DFT results

Within r2SCAN+rVV10, the reaction O-Sn(iPr)(NMe2)2* + H2O → O-Sn(iPr)(NMe2)(OH)* + HNMe2 (co-reactant's ligand exchange; following O-H* + Sn(iPr)(NMe2)3 → O-Sn(iPr)(NMe2)2* + HNMe2; the grafted Sn is bonded to one O of the surface) on OH-terminated α-cristobalite SiO2(101) with 4.9 OH nm⁻² as single silanols (1.63 nm² supercell) is found to have an energy of the slab's highest occupied state with respect to vacuum after reaction and desorption of any gaseous byproduct of -5.79 eV, a vacuum-referenced LUMO level of the slab after the step and desorption of any gaseous product of -1.95 eV and a change in outward dipole moment per cell from the pre-reaction to the post-reaction surface (any gaseous product removed) of -0.14 e Å.
A surface Hf atom (bonded to 6 O, and to F of the adsorbate; 1.6 Å below the adsorbate-free surface's top heavy atom) beside intact adsorbed CF2 on hydroxyl-covered monoclinic HfO2(-111) with OH densities of 2.3 nm⁻² (terminal) and 2.3 nm⁻² (bridging) (adsorbed at an areal density of 0.76/nm²) was studied in r2SCAN ΔSCF on r2SCAN+rVV10 geometries (remark: its lab check passed, but had no case like this; at best metastable, as a reacted form is lower; a bond of the surface opens; less sure for a transition metal in a compound), where its Hf 4f7/2 relative binding energy (substrate line set to zero) equals 0.36 eV, its initial-state contribution to the Hf 4f7/2 core-level shift relative to the substrate peak equals 0.22 eV and its Hf 4f7/2 final-state shift vs. the substrate line equals 0.14 eV.